DFT results

PET-OMat-S (machine-learned potential) run on Ga₈Sb₇P (space group P3m1) finished: volume = 28.8 Å³/atom
GGA-PBEsol run on Ti₄AlC₂O (space group Amm2) finished: volume = 11.6 Å³/atom
MACE-MPA-0 (machine-learned potential) run on Sc₂Al₃Ge₂ (space group C2/m) finished: volume = 17.9 Å³/atom
GGA-PBEsol run on Li₂CuTaTe₄ (space group P4̄2m) (remark: doubtful) finished: volume = 30.8 Å³/atom
GGA-PBEsol run on Sc₄C₂SbP (space group Amm2) finished: volume = 16.4 Å³/atom
GGA-PBEsol run on Zr₂N₂O (space group I4/mmm) (remark: doubtful: it relaxed to a cell whose proportions differ from the given one's by over 8%) finished: volume = 17.6 Å³/atom
r²SCAN run on HfZr5AlAs2 (space group Amm2) finished: volume = 20.2 Å³/atom
r²SCAN run on Ga₄AlN₂AsP₂ (space group Pm) finished: volume = 17.0 Å³/atom